the study of a defect (r2SCAN+rVV10, against HSE06's band edges) gives H_i in trigonal PbZrI6 (space group No. 163) a formation energy of the defect with the Fermi level at mid-gap, under growth conditions that favour it of 1.74 eV and a defect formation energy of interstitial hydrogen in the +1 charge state for E_F at the top of the valence band of 0.45 eV.
r²SCAN predicts that orthorhombic Li10Mg3Zn7N10 (space group No. 31) has a mass per unit volume of 4.19 g/cm3, an energy above the convex hull of competing phases of 1 meV/atom and an atomisation energy per atom of 3.14 eV per atom.
r²SCAN predicts that a (311)-oriented cubic Hf6Zn6N surface (space group No. 227) has a specific surface energy of 1.96 J/m².
r²SCAN predicts that monoclinic BaBi4Ti4O15 (space group No. 9) has a cell volume per atom of 13.1 Å³ per atom.
r²SCAN predicts that triclinic LiSr4GdAg6(AsO4)6 (space group No. 2) has a cell volume per atom of 14.6 Å³ per atom.
r²SCAN gives a (112)-oriented orthorhombic Nd2Ni2Al surface (space group No. 71) (no spin) a specific surface energy of 1.13 J/m².
HSE06 gives monoclinic TiV2O7 (space group No. 12) a calculated bandgap of 2.59 eV.
r²SCAN gives a (230)-oriented wurtz-kesterite Ag2ZnSiS4 surface (remark: perhaps lowered by a distortion) a specific surface energy of 0.36 J/m².
r2SCAN+rVV10 gives tetragonal ZrOSe (space group No. 129) a magnetic moment of 0.00 μB per atom.
HSEsol gives MgAuScO3 (space group R3m) a calculated bandgap of 3.08 eV.
HSE06+D3 predicts that orthorhombic AlOBr (space group No. 29) has a formation energy of -2.29 eV per atom.
r²SCAN predicts that Bi2Zn3B7N7 (space group P3) has a formation energy of -0.91 eV per atom.
PBE0 predicts that monoclinic Y7Bi3O10Cl10 (space group No. 6) has a cell volume per atom of 19.6 Å³ per atom.
r²SCAN gives a (001)-oriented orthorhombic Zn7CrTa16O48 surface (space group No. 65) a specific surface energy of 1.40 J/m².
r²SCAN gives tetragonal CsTa14Nb4W4As4 (space group No. 123) a bulk elastic modulus of 99 GPa.
r2SCAN+rVV10 gives monoclinic Na3ScBr6 (space group No. 14) a mass per unit volume of 3.63 g/cm3, an energy above the convex hull of competing phases of 14 meV/atom and an atomisation energy per atom of 3.50 eV per atom.